compound  space group  functional  Fermi velocity [10⁵ m/s]
Pd3Be  Pnma  r2SCAN  4.80